{"compound": "Mo3Ag", "space_group": "Pm-3m, cubic", "system": "on the lattice of Mo3Ni", "method": "PBEsol", "average nearest-neighbour interatomic distance [Å]": 2.705, "average Ag-site bond length (12 nearest neighbors) [Å]": 2.705}
{"compound": "CrTiCN", "space_group": "Pmmm, orthorhombic", "system": "+2.4% biaxial strain in the (001) plane, other dimensions held", "method": "PBE", "average nearest-neighbour interatomic distance [Å]": 2.088, "shortest C–X distance (X in the first shell) [Å]": 2.088, "first-shell C bond distance (max.) [Å]": 2.175}
{"compound": "Li2PdO2", "space_group": "Immm, orthorhombic", "system": "-2.25% uniaxial strain along [010], other dimensions held", "method": "PBEsol", "average nearest-neighbour interatomic distance [Å]": 1.920, "shortest Li–X distance (X in the first shell) [Å]": 1.894, "first-shell Li bond distance (max.) [Å]": 2.037}
{"compound": "AuNi2Sn", "space_group": "Fm-3m, cubic", "system": "on the lattice of PdNi2Sn", "method": "PBEsol", "average nearest-neighbour interatomic distance [Å]": 2.602, "average Au-site bond length (8 nearest neighbors) [Å]": 2.602}
{"compound": "Zr2Al", "space_group": "I4/mcm, tetragonal", "system": "on the lattice of Zr2Fe", "method": "PBEsol", "average nearest-neighbour interatomic distance [Å]": 2.643, "average Al-site bond length (10 nearest neighbors) [Å]": 2.762}
{"compound": "VMoSe2Te2", "space_group": "P3m1", "system": "on the lattice of TaMoSe2Te2", "method": "PBE+D3(BJ)", "average nearest-neighbour interatomic distance [Å]": 2.587, "average V-site bond length (6 nearest neighbors) [Å]": 2.599}
{"compound": "CaI2", "system": "2D sheet", "method": "r2SCAN", "average nearest-neighbour interatomic distance [Å]": 3.152, "separation of the outermost nuclei along the surface normal [Å]": 3.530, "a-axis length [Å]": 4.523, "average Ca-site bond length (6 nearest neighbors) [Å]": 3.152}
{"compound": "GeYSbSe4", "system": "2D sheet", "method": "PBE", "average nearest-neighbour interatomic distance [Å]": 2.685, "separation of the outermost nuclei along the surface normal [Å]": 10.28, "a-axis length [Å]": 4.060, "b [Å]": 7.180, "average Y-site bond length (6 nearest neighbors) [Å]": 2.895}